Calculated properties

Formula, Symmetry, System, Functional, Average O 1s core-electron binding energy (CEBE) computed with a core hole in HSE06 [eV]
Fe2Sb2O(CO2)2F14, "P1, triclinic", element: O, "HSE06, with a core hole and no reference", 528.70